Calculated properties

With PBEsol, we obtain for In5AlN6 (Cm) an energy of formation of -0.25 eV/atom.
Calculations on BaSrTi2O6 (P4/mmm) with PBE (remark: doubtful: it includes the strain energy of another functional's geometry) yield an energy of formation of -3.09 eV/atom.
With PBEsol, we obtain for TiSi2O6 (C2) an energy of formation of -2.93 eV/atom.
With MACE-MPA-0 (machine-learned potential), we obtain for Zr2GeSiO8 (Cmmm) an energy of formation of -2.76 eV/atom.